Calculated properties

Crystal & System & Method & Remark & In 3d BE shift vs. mean In BE of the defect-free film [eV] \\
\hline
amorphous phase of InGaZnO$_{4}$ (3 K/ps quench) & In atom (with a share of the trapped electrons; neighbours O at 2.17, 2.25, 2.26, 2.26 and 2.63 Å; nearest metal Ga at 2.62 Å; 1.76 Å from the defect) at an O vacancy (charge 0; the missing O was bonded to 2 In and 1 Ga; nearest metals Ga at 1.5 Å, In at 1.8 Å, In at 2.4 Å, Zn at 3.2 Å and Zn at 3.2 Å) & HSE06 ΔSCF on r²SCAN geometries & not checked against measurements; a learned potential made the glass & -0.04 \\